Calculated properties

Cr₄TiVC₄ (#12)
functional: PET-OMat-S (machine-learned potential)
bulk modulus B0: 204 GPa

Pb₂TiSiO₆ (#123)
functional: SevenNet-l3i5 (machine-learned potential)
bulk modulus B0: 196 GPa

Li₁₈Pb₅Si₃ (#156)
functional: PET-OMat-S (machine-learned potential)
bulk modulus B0: 31 GPa

PbSi₃C₄ (#156)
functional: DFT-PBEsol
bulk modulus B0: 181 GPa

Zr4S2Se3Te3 (P3m1)
functional: rVV10
bulk modulus B0: 35 GPa

Cd2Hg6S5Se3 (P3m1)
functional: PET-OMat-S (machine-learned potential)
bulk modulus B0: 46 GPa

ZrWGe (#46)
functional: PET-OMAD-S (machine-learned potential)
bulk modulus B0: 178 GPa

NbGe (#225)
functional: optB86b-vdW
bulk modulus B0: 147 GPa

Be2ScN2Cl (P-6m2)
functional: SevenNet-l3i5+D3(BJ) (machine-learned potential)
bulk modulus B0: 175 GPa

rocksalt SnP (#225)
functional: DFT-PBE
bulk modulus B0: 74 GPa

ordered Cd₀.₅Hg₀.₅Se₀.₅Te₀.₅ (#156)
functional: Stillinger-Weber (force field)
bulk modulus B0: 47 GPa

ordered AgAl₀.₅Ga₀.₅S₂ (#82)
functional: DFT (LDA)
bulk modulus B0: 80 GPa